PET-OMat-S (machine-learned potential) predicts that WTaMoCo5 [Cm] has a lowest ω_opt(Γ) (< 0 if imaginary) of 81.72 cm⁻¹.
DFT (PBEsol) predicts that Mg3S2Te [P63mc] has a CBM effective mass of 0.24 m_e.